First-principles data

- NbZn3Al3 (R-3m): r2SCAN wavelength of the reflectance dip 670 nm, reflectance R(λ_dip) 39 %